Computed values

Q: What does r²SCAN+rVV10 give for the TaTi(001) surface (P4/nmm) (slab thickness = 6.4 Å) (remark: doubtful: it includes the strain energy of another functional's geometry)?
A: The γ_surf is 1.77 J/m2.

Q: What does SevenNet-0 (machine-learned potential) give for the AlB2-type B2Zr(10-11) surface (P6/mmm) (slab thickness = 6.5 Å)?
A: The γ_surf is 2.34 J/m2.